Simulation summary

Task: estimate the PBE result for scandium nickel silicide (Sc8Ni5Si7) (Amm2).
Answer: volume per atom 16.2 Å³/atom

Q: What does r2SCAN+rVV10 give for CmPS (Pnma)?
A: The maximum magnetic moment on an individual atom is 6.68 Bohr magnetons, the Js is 0.00 T, the magnitude of the spin polarization at the Fermi level is 0.0 % and the energy gain of the FM state over the most stable alternative spin configuration is -16 meV per magnetic atom.

Q: What does r2SCAN+U give for sodium nickel indium fluoride (NaNiInF6) (P321) (remark: the magnetic order is undecided)?
A: The maximum magnetic moment on an individual atom is 1.77 Bohr magnetons, the Js is 0.07 T and the energy gain of the FM state over the most stable alternative spin configuration is -1 meV per magnetic atom.

Q: What does DD-r2SCANH with spin-orbit coupling give for cubic Rb2KScF6?
A: The calculated energy gap is 12.34 eV.

Q: What does r2SCAN give for Cs2Ni(PO4)(OH) (P21/m) (remark: the magnetic order is undecided)?
A: The magnetization M is 0.20 Bohr magnetons per atom.

Q: What does r2SCAN give for zirconium nickel carbide (Zr2NiC2) (I4/mmm)?
A: The ρ is 6.75 g/cm3, the energy above the lowest-energy combination of other phases is 56 meV per atom, the cohesion energy is 7.00 eV atom⁻¹ and the density of states at the Fermi level is 0.36 per eV per atom.

Q: What does r2SCAN+U give for chromium oxide (Cr2O5) (C2/c) (element: Li)?
A: The V_avg for Li intercalation is 3.91 V and the Li insertion capacity is 71 mAh/g.

Task: estimate the r2SCAN result for U3P2Se (C2/m).
Answer: energy liberated by reaction with solid H2O 3.24 eV per molecule